First-principles data

The band of the O-H stretch of OH bonded to Si (mixed with the O-H stretch of weakly hydrogen-bonded OH bonded to Si; one mode per cell) at the reacting site after the step O-SiMe3* + AlMe3 → O-AlMe2* + SiMe4 (earlier: SiMe3(NMe2) binds at O-H and loses NMe2 as HNMe2) on SiO<sub>2</sub>(101) (α-cristobalite, 4.9 single silanols/nm²) (computational cell 1.6 nm² in area) was studied in r2SCAN+rVV10 (remark: the product may have lower forms), where its mean length of the stretching bonds equals 0.963 Å, its Cartesian force constant between the bond's two atoms (along the bond) equals 48.8 eV/Å² and its share of the named motion in the band equals 76 %.